C<sub>3</sub>NTi<sub>4</sub> (space group No. 221), (100) surface plane by RPBE => adsorption energy of N by RPBE 0.19 eV
Sn<sub>2</sub>Zr (space group No. 70), (131) surface plane by RPBE => adsorption energy of N by RPBE -0.92 eV
GeTeZr<sub>2</sub> (space group No. 194), (10-10) surface plane by RPBE => adsorption energy of N by RPBE -0.54 eV
AgIn<sub>3</sub>Na<sub>2</sub> (space group No. 8), (10-1) surface plane by RPBE (remark: relaxed again to a volume 13% larger than its try's) => adsorption energy of N by RPBE 1.36 eV
Zr2Ni2As3 (space group C2/m), (10-1) surface by RPBE => adsorption energy of N by RPBE 0.36 eV
PdPrSn (space group No. 62), (101) surface plane by RPBE => adsorption energy of N by RPBE -0.04 eV
Pr3InO (space group Pm-3m), (100) surface by RPBE => adsorption energy of N by RPBE -1.47 eV
Al<sub>2</sub>Au<sub>3</sub>Ga (space group No. 11), (11-1) surface plane by RPBE => adsorption energy of N by RPBE 0.86 eV